Computed values

Q: What does HSE06 give for tetragonal LiH₂(BH₄) [I4₁md]?
A: The heat of formation is -0.23 eV/atom.

Task: estimate the PBE result for monoclinic Na₃CoH₆ [P2₁/c].
Answer: heat of formation -0.22 eV/atom

Task: estimate the PBE result for orthorhombic KCuZnTe₂ [Cccm].
Answer: heat of formation -0.52 eV/atom

Q: What does r²SCAN+rVV10 give for Cs3Fe2Cl9 [P63/mmc]?
A: The heat of formation is -1.78 eV/atom.

Task: estimate the r²SCAN+rVV10 result for triclinic LiMoS₂ [P-1].
Answer: heat of formation -1.15 eV/atom

Q: What does r²SCAN give for RbNaPb2Se3 [P-1]?
A: The heat of formation is -0.93 eV/atom.

Task: estimate the r²SCAN+rVV10 result for Na2WCl6 [P-31c].
Answer: heat of formation -1.54 eV/atom

Q: What does r²SCAN give for cubic RhHg [Pm-3m]?
A: The heat of formation is 0.14 eV/atom.

Q: What does LAK give for orthorhombic Li₅SiP₃ [Imm2]?
A: The heat of formation is -0.68 eV/atom.

Task: estimate the r²SCAN result for LiLaMnTe3 [P6322].
Answer: heat of formation -1.20 eV/atom

Task: estimate the r²SCAN result for ThOF2 [Pnma].
Answer: heat of formation -4.30 eV/atom
Experimentally, ThOF2 (phase not stated) has a formation enthalpy of -1663.8 kJ/mol, or -4.311 eV/atom (298 K).

Task: estimate the r²SCAN+rVV10 result for orthorhombic KPbBi [Pnma].
Answer: heat of formation -0.37 eV/atom

Q: What does r²SCANh give for Lu3CuSiS7 [P63]?
A: The heat of formation is -1.60 eV/atom.

Q: What does PBE give for Li2ScCu2Al [P3m1] (no spin)?
A: The heat of formation is -0.23 eV/atom.

Q: What does r²SCAN give for orthorhombic EuMn₂B₆ [Immm]?
A: The heat of formation is -0.50 eV/atom.

Task: estimate the r²SCAN result for IrB [P63/mmc] (no spin).
Answer: heat of formation -0.11 eV/atom